With PET-OMat-S (machine-learned potential), we obtain for the (100) surface of Hf2AlSi2 (Immm) (9.6 Å film) a surface energy of 1.66 J/m2.
With PBEsol, we obtain for Ta2WMo (P4mm, tetragonal) a volume of 16.5 Å³/atom.
Calculations on Mg2CdZnSe4(0 1 0) (Cm, monoclinic) (6.3 Å slab) with r2SCAN yield an ionization potential of 6.21 eV.
With r2SCAN, we obtain for a neutral In-on-Ag antisite (site 3 of 3) in Au5Ag3In6Sn2 (Pmm2) (32-atom cell) a mean outward shift of the defect site's first shell of neighbours of 0.079 Å and a largest shift of a host atom of 0.197 Å.
Calculations on an As dopant on a S site (AsS) (site 3 of 3) in Y3MnAlS7 (P6_3, hexagonal) (1 in every 14 substituted) with r2SCAN+rVV10 (remark: not the ground state) yield a net spin moment of the cell of 9 μB and a largest spin moment on one atom of 4.154 μB.
With WC, we obtain for AuSn3Sb(0 0 1) (P2_1/c, monoclinic) (12.0 Å slab) a density of states within about 0.2 eV of the Fermi level of 0.436 states/eV per atom.
With HSE06, we obtain for Ra2TeH2 (I4/mmm, tetragonal) a bulk modulus of 30 GPa.
With PET-OMat-S (machine-learned potential), we obtain for Rh4CoGa5 (P4/mmm) an elastic constant C44 of 69.85 GPa, a Poisson's ratio (Hill average) of 0.344, a longitudinal speed of sound in a polycrystal of 5.030 km/s, a transverse speed of sound in a polycrystal of 2.454 km/s and an elastic Debye temperature of 343.6 K.
Calculations on InAl2As3 (Cc, monoclinic) with PET-OMat-S (machine-learned potential) yield a bulk modulus of 61 GPa.
With optB88-vdW, we obtain for CaSc4Ni5(1 0 1) (P4/mmm, tetragonal) (12.4 Å slab) a density of states within about 0.2 eV of the Fermi level of 0.728 states/eV per atom.
Calculations on Sc2PdAg(1 1 0) (Fm-3m, cubic) (7.0 Å slab) with PBEsol yield a work function of 3.54 eV.
Calculations on a neutral Y interstitial in RbYTl2Cl6 (R3) (30-atom cell, from the pure elements) with HSE06 (remark: doubtful: it includes the strain energy of another functional's geometry) yield a formation energy of 0.78 eV.
With r2SCAN, we obtain for KAgC2(1 1 0) (P4/mmm, tetragonal) (6.0 Å slab) an ionization potential of 5.31 eV.
Calculations on IrCo2NiGa4(11-20) (R-3m, rhombohedral) (10.3 Å slab) with r2SCAN yield a mean distance to the nearest neighbour of 2.475 Å, a distance between the film's outermost nuclei of 8.554 Å and a shortest distance between two atoms of 2.428 Å.
Calculations on HfCoSi (Pnma, orthorhombic) with PBEsol yield a density of states within about 0.4 eV of the Fermi level of 0.683 states/eV per atom.
Calculations on Ga2TeS5 (P1, triclinic) with TPSSh yield a calculated band gap of 2.42 eV.
Calculations on the (100) surface of MnAuO3 (P21/m) (17.8 Å film) with r2SCAN+rVV10 (remark: not the ground state) yield a magnetic moment of 0.70 μB/atom.
Calculations on Nb6Cr7 (R-3m) with r2SCAN yield a density of states within about 0.4 eV of the Fermi level of 0.935 states/eV per atom.
Calculations on a P dopant on a N site (PN) in ZnTiN2 (I-42d, tetragonal) (1 in every 16 substituted) with PET-OMat-S (machine-learned potential) yield a substitution energy of 1.91 eV.
Calculations on Mg2RuH4 (Cmcm, orthorhombic) with PBEsol yield a calculated widest gap near the Fermi level of 0.782 eV and a calculated gap between filled and empty levels of 0.782 eV.
Calculations on a Ga dopant on a Zn site (GaZn) in BaZnSn (P6_3/mmc, hexagonal) (1 in every 8 substituted) with r2SCAN yield a density of states within about 0.4 eV of the Fermi level of 0.348 states/eV per atom.
With TM, we obtain for TaNiP(0 1 0) (Pnma, orthorhombic) (5.3 Å slab) (remark: doubtful: it includes the strain energy of another functional's geometry) a surface energy of 2.70 J/m2.
With r2SCAN, we obtain for Mg2Sn2GeO8 (C2, monoclinic) a volume of 11.7 Å³/atom.
With r2SCAN, we obtain for FeIr2(11-20) (P-3m1, trigonal) (6.7 Å slab) a surface energy of 2.82 J/m2.
Calculations on Ba2SnPbOs2O12 (C2) with LDA (remark: doubtful: it includes the strain energy of another functional's geometry) yield a formation energy of -1.92 eV/atom.
Calculations on an Au dopant on an Ag site (AuAg) in SrAgO2 (P4/mmm, tetragonal) (1 in every 8 substituted) with rev-vdW-DF2 yield a density of states within about 0.4 eV of the Fermi level of 0.153 states/eV per atom.
Calculations on a Pt dopant on an Au site (PtAu) (site 1 of 3) in Sr2Au4InSi3 (P-4m2, tetragonal) (Pt doping level: 12.5%) with SCAN yield a density of states within about 0.4 eV of the Fermi level of 0.375 states/eV per atom.
Calculations on a Ga dopant on a Bi site (GaBi) in rhombohedral BiAlO3 (R3c, rhombohedral) (1 in every 8 substituted) with r2SCAN yield a lattice constant a of 5.325 Å, a lattice constant c of 13.25 Å, a mean distance from the doped site to its 6 nearest neighbours of 2.114 Å and a change in volume per atom of -2.168 %.
With HSEsol, we obtain for Y4NiRu3Ga (Cm, monoclinic) a calculated band gap of 0.00 eV.
Calculations on a Cr dopant on a Sn site (CrSn) in stannite-type Cu2HgSnTe4 (1 in every 4 substituted) with HISS (remark: doubtful: the moment doesn't fit the electron count, so bands are partly filled on this k-mesh) yield a calculated gap between filled and empty levels of 0.000 eV, a net spin moment of the cell of 2.25 μB and a largest spin moment on one atom of 3.620 μB.
Calculations on Cd4S3Se (Cm, monoclinic) with PBEsol yield a calculated band gap of 0.65 eV.
With r2SCAN0, we obtain for SrTa4O11 (P6_322, hexagonal) a calculated widest gap near the Fermi level of 6.171 eV and a calculated gap between filled and empty levels of 6.171 eV.